crystal, system, method, remark, result
amorphous InGaZnO_x (In/Ga/Zn molar ratio 1/1/4), "Zn atom (bonded to 4 O; 3.88 Å from the defect) at an O vacancy (charge +2; the missing O was bonded to 2 In and 2 Zn; nearest metals Zn at 2.4 Å, In at 2.4 Å, In at 2.4 Å, Zn at 2.9 Å and Zn at 3.4 Å)", LAK on r2SCAN geometries, "such values missed their lab check; a learned potential made the glass; the sign means little, as η is near 1", ⁶⁷Zn quadrupole coupling constant (C_Q) -17.2 MHz
a-InZnO (In:Zn = 1:5), "Zn atom (bonded to 5 O; 2.51 Å from the defect) at interstitial H (charge +1; as a hydroxyl; nearest metals Zn at 2.4 Å, Zn at 2.5 Å, Zn at 2.6 Å, Zn at 2.6 Å and Zn at 2.7 Å)", LAK on r2SCAN geometries, such values missed their lab check; a learned potential made the glass; includes a lasting rearrangement of the glass, ⁶⁷Zn quadrupole coupling constant (C_Q) 18.7 MHz
amorphous In-Ga-Zn oxide (In:Ga:Zn = 2:3:1), "Zn atom (bonded to 4 O; 2.80 Å from the defect) at interstitial H (charge +1; as a hydroxyl; nearest metals Ga at 2.4 Å, Ga at 2.7 Å, In at 2.7 Å, Zn at 2.8 Å and Ga at 2.9 Å)", HSE06 on r2SCAN geometries, such values missed their lab check; a learned potential made the glass, ⁶⁷Zn quadrupole coupling constant (C_Q) -24.3 MHz
am-InGaZnO4, "Zn atom (bonded to 4 O; 2.39 Å from the defect) at interstitial H (charge +1; as a hydroxyl; nearest metals Zn at 2.2 Å, Zn at 2.4 Å, In at 2.5 Å, Ga at 2.7 Å and Ga at 2.8 Å)", HSE06 on r2SCAN geometries, such values missed their lab check; a learned potential made the glass, ⁶⁷Zn quadrupole coupling constant (C_Q) 31.7 MHz
amorphous In-Ga-Zn oxide (In:Ga:Zn = 1:1:2), "Zn atom (bonded to 4 O; 2.47 Å from the defect) at an O vacancy holding two H (charge +2; as one H on metal and a hydroxyl; the missing O was bonded to 2 In and 2 Zn; nearest metals In at 2.0 Å, Zn at 2.5 Å, In at 2.8 Å, Zn at 3.1 Å and Zn at 3.5 Å)", DFT-r2SCAN, such values missed their lab check; a learned potential made the glass, ⁶⁷Zn quadrupole coupling constant (C_Q) 23.1 MHz; electric-field-gradient (EFG) asymmetry η 0.24
a-InZnO (In:Zn = 1:2), "Zn atom (bonded to 4 O; 2.94 Å from the defect) at an O vacancy holding one H (charge +1; as H on metal; the missing O was bonded to 2 In and 2 Zn; nearest metals Zn at 1.9 Å, In at 2.1 Å, In at 2.3 Å, Zn at 2.9 Å and Zn at 3.5 Å)", HSE06 on r2SCAN geometries, "such values missed their lab check; a learned potential made the glass; the sign means little, as η is near 1", ⁶⁷Zn quadrupole coupling constant (C_Q) -28.4 MHz
amorphous InGaZnO_x (In/Ga/Zn molar ratio 3/1/1), "Zn atom (with a share of the trapped electrons; neighbours O at 1.97, 1.98 and 2.12 Å; nearest metal Ga at 2.33 Å; 3.91 Å from the defect) at interstitial H (charge -1; as a hydroxyl; nearest metals In at 2.6 Å, In at 2.6 Å, In at 3.2 Å, Ga at 3.3 Å and Zn at 3.7 Å)", HSE06 on r2SCAN geometries, "such values missed their lab check; a learned potential made the glass; metals trap two of the electrons, and in HSE06 such forms are almost never as stable as charge +1; the sign means little, as η is near 1", ⁶⁷Zn quadrupole coupling constant (C_Q) 23.7 MHz; electric-field-gradient (EFG) asymmetry η 0.92
a-GaZnO (Ga:Zn = 1:5), "Zn atom (bonded to 4 O; 2.58 Å from the defect) at interstitial H (charge -1; as a hydroxyl; nearest metals Zn at 2.4 Å, Zn at 2.4 Å, Zn at 2.6 Å, Zn at 2.6 Å and Zn at 2.7 Å)", DFT-r2SCAN, "such values missed their lab check; a learned potential made the glass; metals trap two of the electrons, and in HSE06 such forms are almost never as stable as charge +1; includes a lasting rearrangement of the glass", ⁶⁷Zn quadrupole coupling constant (C_Q) 23.3 MHz; electric-field-gradient (EFG) asymmetry η 0.41
amorphous InGaZnO_x (In/Ga/Zn molar ratio 4/1/1), "Zn atom (bonded to 5 O; to 4 O without the defect; 3.31 Å from the defect) at an O vacancy (charge +2; the missing O was bonded to 2 In and 2 Ga; nearest metals Ga at 2.2 Å, In at 2.3 Å, In at 2.5 Å, Ga at 2.8 Å and Zn at 3.3 Å)", HSE06 on r2SCAN geometries, such values missed their lab check; a learned potential made the glass; includes a lasting rearrangement of the glass, ⁶⁷Zn quadrupole coupling constant (C_Q) 23.0 MHz
amorphous In-Ga-Zn oxide (In:Ga:Zn = 2:1:1), "Zn atom (bonded to 4 O at 1.92 to 1.99 Å), defect-free, quenched sample 4", HSE06 on r2SCAN geometries, such values missed their lab check; a learned potential made the glass, ⁶⁷Zn quadrupole coupling constant (C_Q) -5.2 MHz
amorphous In-Zn oxide (In:Zn = 1:3), "Zn atom (bonded to 4 O; to 5 O without the defect; 1.98 Å from the defect) at an O vacancy (charge +2; the missing O was bonded to 1 In and 3 Zn; nearest metals Zn at 2.0 Å, Zn at 2.3 Å, In at 2.6 Å, Zn at 2.7 Å and Zn at 3.3 Å)", HSE06 on r2SCAN geometries, such values missed their lab check; a learned potential made the glass, ⁶⁷Zn quadrupole coupling constant (C_Q) 22.4 MHz
amorphous InGaZnO_x (In/Ga/Zn molar ratio 1/3/6), "Zn atom (bonded to 4 O; 3.62 Å from the defect) at an O vacancy (charge +2; the missing O was bonded to 1 In and 2 Zn; nearest metals In at 2.3 Å, Zn at 2.6 Å, Zn at 2.9 Å, Zn at 2.9 Å and Zn at 3.1 Å)", LAK on r2SCAN geometries, such values missed their lab check; a learned potential made the glass, ⁶⁷Zn quadrupole coupling constant (C_Q) 25.9 MHz